According to PBEsol on HSE06 geometries, a gallium-on-aluminum substitution neighboring a calcium-on-aluminum substitution in w-AlN (charge 0, spin 1/2, about C1 symmetry, nucleus: N with 2 Al at 1.90 to 1.93 Å, 1 Ga at 1.95 Å and 1 Ca at 2.22 Å, with the most spin) has a ¹⁴N Fermi contact hyperfine constant of 15.9 MHz, an axial part b of the ¹⁴N hyperfine interaction (A∥ = a_iso + 2b) of 25.7 MHz, a ¹⁴N quadrupole coupling constant e²qQ/h of 2.86 MHz and an atomic spin population (Voronoi partitioning) of 0.544 electrons. According to PBEsol on HSE06 geometries, a nitrogen-site vacancy neighboring a carbon-on-nitrogen substitution in cubic BN (charge +1, spin 1/2, about Cs symmetry, nucleus: N with 4 B at 1.56 to 1.57 Å, 6.64 Å from the atom with the most spin) has a ¹⁴N Fermi contact hyperfine constant of 2.12 MHz, an axial part b of the ¹⁴N hyperfine interaction (A∥ = a_iso + 2b) of 0.42 MHz, a ¹⁴N quadrupole coupling constant e²qQ/h of -0.05 MHz and an atomic spin population (Voronoi partitioning) of 0.007 electrons. According to HSE06 hybrid DFT, a fluorine-on-nitrogen substitution neighboring a fluorine-on-nitrogen substitution in hexagonal GaN (charge +1, spin 1/2, about C1 symmetry, nucleus: N with 4 Ga at 1.94 to 1.95 Å, 1.95 Å from the atom with the most spin) (remark: this charge is never the stable one) has a ¹⁴N Fermi contact hyperfine constant of 28.6 MHz, an axial part b of the ¹⁴N hyperfine interaction (A∥ = a_iso + 2b) of 3.28 MHz, an atomic spin population (Voronoi partitioning) of 0.072 electrons, a s-projected spin magnetization within the atom's PAW sphere of 0.010 electrons and a p-orbital spin population in the atom's PAW sphere of 0.044 electrons. According to DD-PBE0 on HSE06 geometries, oxygen at an interstitial site neighboring a hafnium-on-silicon substitution in beta-Si₃N₄ (charge -1, spin 1/2, about C1 symmetry, nucleus: N with 2 Si at 1.68 to 1.69 Å and 1 Hf at 2.02 Å, 2.63 Å from the atom with the most spin) (remark: this charge is never the stable one) has a ¹⁴N Fermi contact hyperfine constant of 0.84 MHz, an axial part b of the ¹⁴N hyperfine interaction (A∥ = a_iso + 2b) of 0.64 MHz, a ¹⁴N quadrupole coupling constant e²qQ/h of 1.78 MHz and an atomic spin population (Voronoi partitioning) of 0.007 electrons.